Simulation summary

AlGaO₂Sr₆ [Fm-3m] by r²SCAN → N(E) within ~0.4 eV of E_F 0.662 states/eV per atom, isotropic shear modulus μ (Hill approximation) 22.48 GPa, polycrystalline Young's modulus (Hill) 57.53 GPa, ν_H 0.279, v_L (polycrystal) 4.289 km/s, transverse wave speed c_T in a polycrystalline solid 2.373 km/s
IrPt11Ag4 [Amm2], close pair by r²SCAN+SOC → N(E) within ~0.4 eV of E_F 0.847 states/eV per atom
dititanium carbide [I4₁/amd], substitutional boron on the carbon site, 1 in 8 by GGA-PBEsol → N(E) within ~0.4 eV of E_F 0.564 states/eV per atom
La₂PdRh₃Sn₂ [P3m1] by GGA-PBEsol → N(E) within ~0.4 eV of E_F 0.594 states/eV per atom
GePt₂ [I4/mmm] by SCAN+rVV10 → N(E) within ~0.4 eV of E_F 0.275 states/eV per atom
PtZnZr [P-62m] by LDA → N(E) within ~0.4 eV of E_F 0.610 states/eV per atom
TaV2W3 [P4/mmm], neutral C interstitial, 24-atom cell by GGA-PBEsol → N(E) within ~0.4 eV of E_F 0.657 states/eV per atom
C₂GeSi₇ [R3m], neutral carbon self-interstitial, 30-atom cell by GGA-PBEsol → N(E) within ~0.4 eV of E_F 0.149 states/eV per atom